formula & space group & case & functional & WF [eV] \\
\hline
rock-salt ScAs & Fm-3m & (001) surface, 10.8 Å film & GGA-PBEsol & 4.35 \\